{"formula": "interstitial N at the IrAl(110)/Ta-terminated WC-type TaN(0001) interface", "case": "1 solute per 1.14 nm², 9:16 surface unit cell match, twist angle 5.9°, TaN strain -0.4% and -4.2%", "xc": "DFT (r2SCAN)", "remark": "not checked against measurements; an idealized interface, with no sites tried inside the TaN", "lowest segregation energy relative to an interstitial site in bulk IrAl (negative = favored) [eV]": -3.92}
{"formula": "interstitial B at the metastable form of the coincidence interface of IrAl(110) with O-terminated α-quartz SiO2(0001)", "case": "1 solute per 1.27 nm², 10:6 surface unit cell match, twist angle 0°, SiO2 strain 1.4% and -0.6%", "xc": "DFT (PBEsol)", "remark": "not checked against measurements; an idealized interface, with no sites tried inside the SiO2; the partner has distorted; the clean interface may be only metastable", "lowest segregation energy relative to an interstitial site in bulk IrAl (negative = favored) [eV]": -5.44}